tetragonal Au2Y(001) surface (I4/mmm), film thickness 17.9 Å by vdW-DF3-opt2 => DOS within ~0.2 eV of EF 0.529 states/eV per atom